According to r2SCAN+rVV10, the (102) surface plane of BaAg intermetallic in Pnma has a work function Φ of 2.5 eV. At the r2SCAN level, the (10-10) surface plane of hafnium nickel antimonide (Hf6NiSb2) in P-62m (NM calculation) shows a work function Φ of 4.1 eV.